Computed values

[TASK] In3CsBr4 (space group Pmmn): computed offset of the lowest direct gap above the band gap from the TASK meta-GGA = 0.26 eV
[r2SCAN] Sn7Sc3 (space group Cmmm): cell volume per atom = 23.7 Å^3/atom
[r2SCAN] Al6Th2Tb (space group P6/mmm): ρ = 6.46 g/cm³, energy above the convex hull of competing phases = 35 meV atom⁻¹, N(E_F) = 0.44 per eV per atom
[VASP (PBE)] Si3Ge on Si at −1% strain, with Al–P pairs (remark: positive if it keeps its carrier in the second material): valence-band discontinuity ΔE_V = 0.463 eV, ΔE_CB = -0.692 eV